{"formula": "In6Au4Rb", "sg": "P-6m2", "xc": "Ziman's formula (on r²SCAN's electron-phonon coupling, with PBEsol's spin-orbit correction)", "temperature coefficient of the phonon-limited resistivity at 300 K (r2SCAN, with any spin-orbit correction) [% per K]": 0.341}
{"formula": "SnPdY", "sg": "Pnma", "xc": "Ziman's formula (on r²SCAN's electron-phonon coupling, with PBEsol's spin-orbit correction)", "temperature coefficient of the phonon-limited resistivity at 300 K (r2SCAN, with any spin-orbit correction) [% per K]": 0.346}
{"formula": "NbTaSe", "sg": "P4/nmm", "xc": "Ziman's formula (on r²SCAN's electron-phonon coupling, with PBEsol's spin-orbit correction)", "temperature coefficient of the phonon-limited resistivity at 300 K (r2SCAN, with any spin-orbit correction) [% per K]": 0.358}
{"formula": "NiAs-type ScTe", "xc": "Ziman's formula (on r²SCAN's electron-phonon coupling, with PBEsol's spin-orbit correction)", "temperature coefficient of the phonon-limited resistivity at 300 K (r2SCAN, with any spin-orbit correction) [% per K]": 0.359}
{"formula": "BiTc2Ti", "sg": "Fm-3m", "case": "spin-orbit: if heavy", "xc": "Ziman's formula (on r²SCAN's electron-phonon coupling, with PBEsol's spin-orbit correction)", "temperature coefficient of the phonon-limited resistivity at 300 K (r2SCAN, with any spin-orbit correction) [% per K]": 0.367}
{"formula": "MnP-type RhSb", "xc": "Ziman's formula (on r²SCAN's electron-phonon coupling, with PBEsol's spin-orbit correction)", "temperature coefficient of the phonon-limited resistivity at 300 K (r2SCAN, with any spin-orbit correction) [% per K]": 0.354}
{"formula": "Zr9Hf3O4", "sg": "R32", "xc": "Ziman's formula (on r²SCAN's electron-phonon coupling, with PBEsol's spin-orbit correction)", "temperature coefficient of the phonon-limited resistivity at 300 K (r2SCAN, with any spin-orbit correction) [% per K]": 0.369}
{"formula": "YPtGa", "sg": "Pnma", "xc": "Ziman's formula (on r²SCAN's electron-phonon coupling, with PBEsol's spin-orbit correction)", "temperature coefficient of the phonon-limited resistivity at 300 K (r2SCAN, with any spin-orbit correction) [% per K]": 0.348}
{"formula": "AuCu3-type Sn3Yb", "xc": "Ziman's formula (on r²SCAN's electron-phonon coupling, with PBEsol's spin-orbit correction)", "temperature coefficient of the phonon-limited resistivity at 300 K (r2SCAN, with any spin-orbit correction) [% per K]": 0.342}
{"formula": "CdYb", "sg": "Pm-3m", "xc": "Ziman's formula (on r²SCAN's electron-phonon coupling, with PBEsol's spin-orbit correction)", "temperature coefficient of the phonon-limited resistivity at 300 K (r2SCAN, with any spin-orbit correction) [% per K]": 0.341}
{"formula": "AuGeTe", "sg": "Pmn2_1", "xc": "Ziman's formula (on r²SCAN's electron-phonon coupling, with PBEsol's spin-orbit correction)", "temperature coefficient of the phonon-limited resistivity at 300 K (r2SCAN, with any spin-orbit correction) [% per K]": 0.345}
{"formula": "Pb5Tl7", "sg": "Pmm2", "xc": "Ziman's formula (on r²SCAN's electron-phonon coupling, with PBEsol's spin-orbit correction)", "temperature coefficient of the phonon-limited resistivity at 300 K (r2SCAN, with any spin-orbit correction) [% per K]": 0.335}